First-principles data

At the rev-vdW-DF2 level, the band of the symmetric N-H stretch of NH2 bonded to Si (one mode per cell) at the reacting site before the step N-MoF5* + NH3 → N-MoF4(NH2)* + HF (earlier: MoF6 binds at N-H and loses F as HF; one surface proton had also moved) on β-Si$_{3}$N$_{4}$(0001) with 6.0 NH$_{2}$/nm² and 6.0 NH/nm² (cell area 1.5 nm²) (remark: not checked against measurements) shows an infrared intensity I$_{⊥}$ (per cell, field perpendicular to the surface plane) of 5.5 km/mol.